DFT results

| Crystal | Space group | Functional | Density of states within about 0.4 eV of the Fermi level [states/eV per atom] |
|---|---|---|---|
| Si₇C₃ | I4̄m2 | r2SCAN | 0.108 |